Computed values

α-cristobalite SiO2(101) surface with 4.9 single silanol groups per nm², band of the bend of OH bonded to Hf and Sn (mixed with the bend of OH bonded to Si; the higher in wavenumber of 2 such; one mode per cell) at the reacting site after the step Sn-O-H* + HfCl4 → Sn-O-HfCl3* + HCl (earlier: SnCl4 binds at O-H and loses Cl as HCl, then H2O replaces the grafted group's Cl with OH, releasing HCl (three times)), 1.6 nm² surface cell; r2SCAN+rVV10 (remark: such values missed their lab check in r2SCAN+rVV10; the product may have lower forms); ν̃_harm: 864 1/cm
amorphous GaZnO_x (Ga/Zn = 1/1), H atom (of a hydroxyl; nearest O at 0.986 and 1.75 Å; its O has Ga at 1.86 Å (which has 4 O), Zn at 1.97 Å (4 O)) at interstitial H (charge +1; as a hydroxyl; nearest metals Ga at 2.4 Å, Zn at 2.4 Å, Ga at 2.7 Å, Ga at 2.7 Å and Zn at 2.9 Å); HSE06 on r2SCAN geometries (remark: such values missed their lab check, which had only other elements; a learned potential made the glass; includes a lasting rearrangement of the glass); electric quadrupole coupling constant C_Q of the ²H nucleus: 0.228 MHz; η (EFG): 0.11
product complex of the gas-phase reaction MoOCl4 + Si(OH)3(Si(OH)3) → MoO(Si(OH)3)Cl3 + SiCl(OH)3, singlet; second reactant: a molecular model of an oxygen vacancy, which is an Si-Si bond; surface modeled: silica; ωB97X-D3(BJ); Mo-Cl bond length (bond that breaks during the reaction): 5.21 Å; Mayer bond order for the molybdenum–chlorine bond that undergoes cleavage in the reaction: 0.00; interatomic distance for the Si–Si bond that undergoes cleavage: 3.81 Å; Mayer bond order of the Si-Si bond cleaved in the reaction: 0.00; r(Mo–Si) for the bond made in the reaction: 2.59 Å; Mayer bond order (MBO) of the Mo–Si bond created during the reaction: 0.76
interstitial O near the a-HfO2/a-Al2O3 interface, 1.8 Å from interface 1 in a-HfO2, coordinated by 2 Al and 1 O in the +2 charge state and by 4 Al in the -2 charge state; HISS (remark: one site in one model; a metastable level in HSE06; the defect moves or rebonds away from this site; its depth differs with its charge; the same calculation in HSE06 missed its lab check); (+2/+1) charge transition level above the VBM of amorphous HfO2: 1.26 eV
amorphous In-Ga-Zn oxide (In:Ga:Zn = 3:2:1), O atom (bonded to 2 Ga and 1 Zn; 3.35 Å from the defect) at interstitial H (charge -1; as a hydroxyl; nearest metals Ga at 2.6 Å, In at 2.7 Å, In at 2.8 Å, In at 3.0 Å and In at 3.4 Å); r2SCAN (remark: not checked against measurements; a learned potential made the glass; it may ionize in a larger cell; metals trap two of the electrons, and in HSE06 such forms are almost never as stable as charge +1; without the cell's charged background, about 0.2 eV higher per unit of positive charge; with the core hole its sign may differ); O 1s XPS binding energy shift (initial-state approximation) referenced to the mean of all O sites in the defect-free film: -0.04 eV; O 1s binding energy shift in the initial-state approximation, relative to the same atom without the defect: -0.01 eV
SiH(CH3)3 adsorbed on Mo(110) precovered with 8.0 Cl per nm², 1.12 nm² cell; optB88-vdW//rev-vdW-DF2 (remark: the same calculation in rev-vdW-DF2 missed its lab check on clean surfaces); adsorption energy ΔE_ads (exothermic negative): -0.49 eV
CF2 adsorbed on bare Ni(100), coverage 1.04 per nm², intact; r2SCAN+rVV10 (remark: at best metastable, as a reacted form is lower in r2SCAN+rVV10); shortest bond from adsorbate C to surface Ni: 1.89 Å; maximum adsorption-induced C–F bond length change: 0.047 Å
aqueous cleavage of the Si-Si bond of SiH-Si at a corner of a ten-atom cage cut from silicon and capped with H, as on a (111) face (a cluster model of silicon) by water (helped by NH3), direct reaction in 1 M etchant without forming an adduct, 3 extra explicit solvent waters; ωB97M-V/SMD//B3LYP-D4 (remark: this method missed its lab check); G(reactant complex) − G(separated reactants) at 25 °C: 25.5 kJ mol⁻¹; ΔG‡ relative to separated reactants at 25 °C (TS1: Si–O forming, Si–Si breaking, H transfer): 79.0 kJ mol⁻¹; Gibbs free energy of the intermediate (bond cleaved, new group on the central atom) relative to the separated reactants at 25 °C: 67.4 kJ mol⁻¹; ΔG‡(TS2, H transfer) measured from the separated reactants at 25 °C: 88.8 kJ mol⁻¹; Gibbs free energy change from the separated reactants to the product complex at 25 °C: -11.2 kJ mol⁻¹